DFT results

GGA-PBEsol predicts that WMoB in P3m1 (with the lattice vectors of WMoC) has a mean nearest-neighbour distance of 2.136 Å and a mean bond length between the B site and its 6 nearest neighbours of 2.138 Å.
GGA-PBEsol predicts that HfZr4CN4 in Imm2 (shear strain of +1.5% between the [100] and [001] directions) has a mean nearest-neighbour distance of 2.251 Å, a shortest center-to-vertex distance in the Hf coordination polyhedron of 2.223 Å and a longest center-to-vertex distance in the Hf coordination polyhedron of 2.282 Å.